With DFT (r2SCAN), we obtain for Pd migration by the interstitial mechanism in cubic Y2O3 in Ia-3 (path: the lowest for long-range travel, charge 0) (remark: a rival form or path lies close; it may have changed its form; not checked against measurements) a lowest migration barrier over all orientations under +2% biaxial strain in the (001) plane of 0.408 eV.